HgGaAlO4 (11-20) (R3m, No. 160), 6.3 Å film by DFT (PBEsol) => nearest-neighbor distance averaged over all atoms 1.880 Å, extent of the slab's atomic coordinates along the surface normal 6.522 Å, smallest interatomic separation 1.819 Å
MoP2 (010) (Cmc21, No. 36), 11.2 Å film by DFT (PBE) => nearest-neighbor distance averaged over all atoms 2.280 Å, extent of the slab's atomic coordinates along the surface normal 10.12 Å, smallest interatomic separation 2.160 Å
Li2GeO3 (100) (Cmc21, No. 36), 4.8 Å film by r2SCAN meta-GGA => nearest-neighbor distance averaged over all atoms 1.783 Å, extent of the slab's atomic coordinates along the surface normal 3.119 Å, smallest interatomic separation 1.713 Å
HfNbO4 (001) (I41/a, No. 88), 10.4 Å film by DFT (PBE) => nearest-neighbor distance averaged over all atoms 1.993 Å, extent of the slab's atomic coordinates along the surface normal 10.04 Å, smallest interatomic separation 1.927 Å